the reaction CN* → C* + N* on Ru(0001) precovered with 3.9 CN per nm², 1.02 nm² cell; harmonic transition-state theory on RPBE//rev-vdW-DF2; log10 of the forward rate constant in s⁻¹ (200 °C) -4.7; log10 of the forward rate constant in s⁻¹ (300 °C) -1.7; log10 of the forward rate constant in s⁻¹ (400 °C) 0.3; log10 of the backward rate constant in s⁻¹ (300 °C, per site at unit coverages) -3.4
the reaction MoI* → Mo* + I* on Mo(110) precovered with 8.0 O per nm², 1.12 nm² cell; harmonic transition-state theory on RPBE//rev-vdW-DF2 (remark: the layer rearranges into a higher form than its reference, and a lower one may exist; the barrier may be too high, as the path starts above the reactants' lowest state); log10 of the forward rate constant in s⁻¹ (200 °C) 1.8; log10 of the forward rate constant in s⁻¹ (300 °C) 3.7; log10 of the forward rate constant in s⁻¹ (400 °C) 5.0; log10 of the backward rate constant in s⁻¹ (300 °C, per site at unit coverages) 8.5